Computed values

crystal  system  method  remark  result
wurtzite CoO(0001) with 5.7 bridging OH per nm² (a model of native cobalt oxide)  reaction C4H12NOSi* + H2 → C4H13NOSi + H* at a full inhibitor layer of bis(dimethylamino)dimethylsilane (bound by SiMe2(NMe2)2 + H* → SiC4H12N* + C2H7N; 2.8 per nm²), 1.40 nm² surface unit cell, gas-phase pressure of 10 Pa  transition-state theory on rev-vdW-DF2//r2SCAN+rVV10  r2SCAN+rVV10 missed its lab check on layers' densities and losses; this method nearly closes the oxide's gap  Arrhenius activation energy at 250 °C, relative to the adsorbed state 0.57 eV; log10(k/s⁻¹) from the adsorbed state at 250 °C 4.0; lg(k_rev/s⁻¹), T = 250 °C 12.4; log10 of the probability of reaction per gas-surface collision at 250 °C -7.9
bare Ru(0001) slab  reaction Ru(tmm)(CO)3 → C7H5O3Ru* + H* (by C-H scission; Ru(tmm)(CO)3 = tricarbonyl(trimethylenemethane)ruthenium) at a full inhibitor layer of FC6H4NH2 (bound by FC6H4NH2 → C6H5NF* + ½ H2; 2.5 per nm²), less one molecule per cell,, in-plane cell area 1.57 nm²  rev-vdW-DF2//r2SCAN+rVV10  not checked against measurements; the top may be a constrained point on the way into the layer  transition-state level, with the zero of energy at the separated reactants 0.15 eV; shift of the transition-state energy by the inhibitor, inhibited less uninhibited surface, each at its best site 3.19 eV
amorphous HfO2 with 6.7 OH per nm²  reaction [C2H2N3]* + HfCp(NMe2)3 → NMe2* + [C2H2N3]Hf(C5H5)(NMe2)2* (HfCp(NMe2)3 = (cyclopentadienyl)tris(dimethylamido)hafnium) at a full inhibitor layer of 1,2,4-triazole (bound by triazole + OH* → C2H2N3* + H2O; 4.2 per nm²), 1.19 nm² cell, gas at 10 Pa  transition-state theory on ωB97M-V//r2SCAN+rVV10  not checked against measurements; an unconfirmed saddle; one patch of a glass that a learned potential made; the product can fall back, so it assumes a further step that takes 1 s; with estimated vibrations  log10(net TOF / s⁻¹) at 150 °C, without competing reactions -18.0; log10(net TOF / s⁻¹) at 250 °C, without competing reactions -15.9; log10(net TOF / s⁻¹) at 350 °C, without competing reactions -15.4
bare TiN(100) slab  reaction NiCp2 → Ni(C5H5)* + C5H5* (NiCp2 = bis(cyclopentadienyl)nickel) at a full inhibitor layer of butanethiol (bound by BuSH → C4H9S* + ½ H2; 5.6 per nm²), 1.78 nm² surface unit cell, gas-phase pressure of 10 Pa  transition-state theory on optB88-vdW//r2SCAN+rVV10  not checked against measurements; from a constrained structure, not a true saddle; the final products' energy is unknown; the inhibitors move aside, over an unknown barrier; the reference layer relaxed to a lower form; with estimated vibrations  log10(net TOF / s⁻¹) at 150 °C, without competing reactions -74.0; log10(net TOF / s⁻¹) at 250 °C, without competing reactions -59.8; log10(net TOF / s⁻¹) at 350 °C, without competing reactions -50.1
Si(100)-(2×1), with one NH2 and one H on each dimer, and every NH2 on the same side of the row  reaction MoOCl4 → MoCl4* + O*, 1.18 nm² cell, gas at 10 Pa  transition-state theory on HSE06-D3(BJ)//r2SCAN+rVV10  r2SCAN+rVV10 missed its lab check on sticking probabilities; an electron probably moves on adsorption; with estimated vibrations  log10(net TOF / s⁻¹) at 150 °C, without competing reactions 3.6; log10(net TOF / s⁻¹) at 250 °C, without competing reactions 4.1; log10(net TOF / s⁻¹) at 350 °C, without competing reactions 4.1; log10(net TOF / s⁻¹) at 450 °C, without competing reactions 4.1
amorphous SiO2 with 4.1 F per nm²  reaction F* + Hf(MeCp)2Me(OMe) → Me* + Hf(MeCp)2F(OMe) (Hf(MeCp)2Me(OMe) = methoxo(methyl)bis(methylcyclopentadienyl)hafnium), 1.45 nm² cell  optB88-vdW//r2SCAN+rVV10  r2SCAN+rVV10 missed its lab check on barriers; a lower path may exist; one patch of a glass that a learned potential made; the adsorbed molecule has a nearly broken bond; the slab has a lower form  activation energy Ea referenced to the adsorbed state 1.11 eV
β-Si3N4(0001) with 6.0 OH and 6.0 NH per nm², carrying the product of O-H* + Ru(cymene)(chd) → O-Ru(cymene)(chd·H)*  reaction Ru(cymene)(chd·H)* + H2 → Ru(chd·H)(H2)* + cymene, in-plane cell area 1.50 nm²  rev-vdW-DF2//r2SCAN+rVV10  not checked against measurements; the slab has a lower form  E(separated products) − E(separated reactants) 1.07 eV
bare Cu(111) slab  reaction HfI4 → HfI3* + I* at a full inhibitor layer of butylphosphonic acid (bound by BuPO3H2 → PC4H10O3* + ½ H2; 5.4 per nm²), less one molecule per cell,, 1.48 nm² surface unit cell, gas-phase pressure of 10 Pa  transition-state theory on r2SCAN+rVV10  not checked against measurements; a lower path may exist; from a constrained structure, not a true saddle; the inhibitors move aside, over an unknown barrier; the reference layer relaxed to a lower form; the top may be a constrained point on the way into the layer; with estimated vibrations  log10 of the first-order pre-exponential factor for reaction of the adsorbed species in s⁻¹ at 250 °C 12.1; log10(k/s⁻¹) from the adsorbed state at 250 °C -8.4
bare W(110) slab  MoOCl4 adsorbed on a full inhibitor layer of aniline (bound by aniline → C6H6N* + ½ H2; 2.7 per nm²), in-plane cell area 1.48 nm²  rev-vdW-DF2//r2SCAN+rVV10  not checked against measurements; the inhibitors move aside, over an unknown barrier  adsorption energy of the intact molecule, negative when bound -2.80 eV
bare Mo(110) slab  reaction C2H5S* → C2H5* + S* at a full inhibitor layer of diethyl sulfide (bound by Et2S → C2H5S* + C2H5*; 2.6 per nm²), in-plane cell area 1.54 nm²  transition-state theory on r2SCAN+rVV10  this method missed its lab check on layers' densities and losses; other bonds change too; the products may lie far above their lowest places; the reference surface relaxed to a lower form; with estimated vibrations  lg(k_rev/s⁻¹), T = 250 °C 2.7
amorphous MoO₃ with 4.1 OH/nm² (model of the native oxide on Mo)  H2O adsorbed on a full inhibitor layer of butylphosphonic acid (bound by BuPO3H2 + OH* → PC4H10O3* + H2O; 3.4 per nm²), in-plane cell area 1.46 nm²  optB88-vdW//r2SCAN+rVV10  r2SCAN+rVV10 missed its lab check on layers' densities and losses; one patch of a glass that a learned potential made  adsorption energy of the intact molecule, negative when bound -0.48 eV
4H-SiC(0001) slab with every top-layer silicon atom terminated by one OH group  reaction O-H* + Hf(MeCp)2Me(OMe) → O-Hf(MeCp)2Me* + MeOH (Hf(MeCp)2Me(OMe) = methoxo(methyl)bis(methylcyclopentadienyl)hafnium), in-plane cell area 0.98 nm²  ωB97M-V//r2SCAN+rVV10  not checked against measurements; on the hexagonally stacked one of this polytype's two terraces; the gaseous product is hardly bound there  adsorbed-product state energy with respect to the isolated reactants 0.60 eV